Compound & System & Method & Remark & Result \\
\hline
O impurity at the Σ7 (321)[-111] symmetric tilt grain boundary of face-centered cubic Rh & replacing Rh at the most open boundary site, coverage of one solute atom per 0.81 nm² & r2SCAN & this method missed its lab check & segregation energy from an interstitial site in bulk Rh (negative if bound) -0.82 eV \\
nitrogen at the coincidence-lattice interface of rhodium (111) with the tantalum-terminated (0001) face of WC-type TaN & one solute per 1.00 nm² of interface, lattice-matched at 16:13 surface cells with a 13.9° twist, mismatch strain of 1.5% and 1.5% taken up by TaN & RPBE & not checked against measurements; an idealized interface, with no sites tried inside the TaN & segregation energy from an interstitial site in bulk Rh (negative if bound) (most stable site) -2.09 eV \\